tungsten nitride (W$_{2}$N$_{3}$), O-for-N substitution ($\mathrm{O_{N}}$) (3-fold site) in a sheet, on 1 of 21 sublattice sites / DFT (PBEsol) / energy of substitution -3.03 eV